DFT results

Task: estimate the r²SCAN+rVV10 result for Cs2SrCu2Cl6 in C2/m.
Answer: number of electrons in occupied 5p states per Cs atom 6.0, centre of gravity of the occupied Cs 5p states with respect to the top of the valence band -8.19 eV, number of electrons in occupied 3d states per Cu atom 9.8, centre of gravity of the occupied Cu 3d states with respect to the top of the valence band -0.78 eV, number of electrons in occupied 3p states per Cl atom 5.7 and centre of gravity of the occupied Cl 3p states with respect to the top of the valence band -3.58 eV

Q: What does r2SCAN meta-GGA give for HfRuSi2 in Immm?
A: The number of electrons in occupied 5d states per Hf atom is 3.2, the occupied Hf 5d band centre relative to E_F is -3.01 eV, the number of electrons in occupied 4d states per Ru atom is 7.5, the occupied Ru 4d band centre relative to E_F is -3.11 eV, the number of electrons in occupied 3p states per Si atom is 2.7 and the occupied Si 3p band centre relative to E_F is -4.07 eV.

Q: What does r2SCAN meta-GGA give for orthorhombic Co1 Ti3 in Pnma, #62?
A: The number of electrons in occupied 3d states per Ti atom is 2.9, the occupied Ti 3d band centre relative to E_F is -1.47 eV, the number of electrons in occupied 3d states per Co atom is 7.9 and the occupied Co 3d band centre relative to E_F is -2.28 eV.

Q: What does r2SCAN meta-GGA give for orthorhombic Li2 Pt1 S2 in Immm, #71?
A: The number of electrons in occupied 5d states per Pt atom is 8.7, the centre of gravity of the occupied Pt 5d states with respect to the top of the valence band is -3.40 eV, the number of electrons in occupied 3p states per S atom is 4.9 and the centre of gravity of the occupied S 3p states with respect to the top of the valence band is -3.72 eV.

Task: estimate the r2SCAN meta-GGA result for HfZr2In in P4/mmm.
Answer: number of electrons in occupied 5p states per In atom 2.5 and occupied In 5p band centre relative to E_F -2.46 eV

Task: estimate the r2SCAN meta-GGA result for orthorhombic Hf5 Nb1 Ru6 in Immm, #71.
Answer: number of electrons in occupied 5d states per Hf atom 2.9, occupied Hf 5d band centre relative to E_F -3.36 eV, number of electrons in occupied 4d states per Nb atom 4.0, occupied Nb 4d band centre relative to E_F -3.43 eV, number of electrons in occupied 4d states per Ru atom 7.3 and occupied Ru 4d band centre relative to E_F -3.23 eV

Task: estimate the r2SCAN meta-GGA result for ScHfFeRu in P4mm.
Answer: number of electrons in occupied 3d states per Sc atom 1.9, occupied Sc 3d band centre relative to E_F -1.78 eV, number of electrons in occupied 5d states per Hf atom 3.1, occupied Hf 5d band centre relative to E_F -2.42 eV, number of electrons in occupied 3d states per Fe atom 6.8 and occupied Fe 3d band centre relative to E_F -1.90 eV

Task: estimate the r2SCAN meta-GGA result for tetragonal Gd1 La1 Tl6 in P4/mmm, #123.
Answer: number of electrons in occupied 5d states per La atom 2.3, occupied La 5d band centre relative to E_F -2.09 eV, number of electrons in occupied 4f states per La atom 0.1, occupied La 4f band centre relative to E_F -1.28 eV, number of electrons in occupied 5d states per Gd atom 2.2 and occupied Gd 5d band centre relative to E_F -2.06 eV

Task: estimate the r²SCAN+U result for cubic Cd1 Cu3 Fe4 O12 in Im3̄, #204.
Answer: number of electrons in occupied 3d states per Cu atom 9.1, occupied Cu 3d band centre relative to E_F -4.30 eV, number of electrons in occupied 4d states per Cd atom 10, occupied Cd 4d band centre relative to E_F -7.41 eV, number of electrons in occupied 3d states per Fe atom 5.6 and occupied Fe 3d band centre relative to E_F -5.98 eV

Task: estimate the r2SCAN meta-GGA result for Y2MnNi2 in Immm.
Answer: number of electrons in occupied 4d states per Y atom 2.2, occupied Y 4d band centre relative to E_F -2.06 eV, number of electrons in occupied 3d states per Mn atom 5.5, occupied Mn 3d band centre relative to E_F -3.08 eV, number of electrons in occupied 3d states per Ni atom 8.9 and occupied Ni 3d band centre relative to E_F -2.07 eV

Task: estimate the r²SCAN+U result for FeHfSbO6 in P42nm.
Answer: number of electrons in occupied 5p states per Sb atom 1.0, centre of gravity of the occupied Sb 5p states with respect to the top of the valence band -4.84 eV, number of electrons in occupied 2p states per O atom 5.1 and centre of gravity of the occupied O 2p states with respect to the top of the valence band -2.59 eV

Q: What does r2SCAN meta-GGA give for tetragonal Rh5 Si1 Sn1 in P4/mmm, #123?
A: The number of electrons in occupied 4d states per Rh atom is 8.3, the occupied Rh 4d band centre relative to E_F is -2.57 eV, the number of electrons in occupied 5s states per Sn atom is 1.3, the occupied Sn 5s band centre relative to E_F is -8.54 eV, the number of electrons in occupied 5p states per Sn atom is 2.5 and the occupied Sn 5p band centre relative to E_F is -4.29 eV.